Crystal, Space group, System, Functional, Remark, Result
amorphous In-Ga-Zn-O (In:Ga:Zn = 5:1:3), -, "In atom (bonded to 5 O; to 6 O without the defect; 2.87 Å from the defect) at interstitial H (charge +1; as a hydroxyl; nearest metals Ga at 2.3 Å, In at 2.5 Å, Ga at 2.8 Å, In at 2.9 Å and Zn at 3.0 Å)", LAK on r2SCAN geometries, "such values missed their lab check, which had only other elements; a learned potential made the glass; includes a lasting rearrangement of the glass", ¹¹⁵In nuclear quadrupole coupling constant (C_Q) 237 MHz
monolayer of MoS2 to which 2.9 F per nm² have been added, -, "recoil ejection of S2MoF3 from the surface, 4.113 eV of recoil energy imparted along the outward normal to the entire S2MoF3 moiety, attached via 2 S–Mo bonds with its S lying 3.93 Å beneath the topmost atom, 1.40 nm² simulation cell, 0 K, single run", r2SCAN molecular dynamics, -, potential energy gain after 27.66 fs 0.59 eV; potential energy gain after 60.35 fs 1.56 eV; potential energy gain after 99.58 fs 2.56 eV; potential energy gain after 158.42 fs 2.97 eV
hafnium(IV) silicate, "I4_1/amd, #141", "P–N defect pair (PSi–NO), charge -1, spin 1/2, about C1 symmetry, nucleus: Hf with 8 O at 2.17 to 2.30 Å, with the most spin", HSE06, "hardly checked against measurements for such a metal; this charge is never the stable one; the orbital term is left out, and may be large; the isotropic part lacks core polarization", ¹⁷⁷Hf A-tensor eigenvalue of smallest magnitude -119 MHz; intermediate-magnitude principal value of the ¹⁷⁷Hf hyperfine tensor -120 MHz; ¹⁷⁷Hf A-tensor eigenvalue of largest magnitude -178 MHz
3C-carborundum, -, "vacancy–B defect pair (VSi–BSi), 3C polytype, charge -1, spin 1, about Cs symmetry, nucleus: C with 1 B at 1.66 Å and 2 Si at 1.88 Å, 3.58 Å from the atom with the most spin", DD-PBE0 on HSE06 geometries, the ground state is unsure; may be spin-contaminated, carbon-13 contact hyperfine coupling -20.7 MHz; b(¹³C) (where A∥ = a + 2b) -17.8 MHz; Voronoi spin population of the atom -0.417 electrons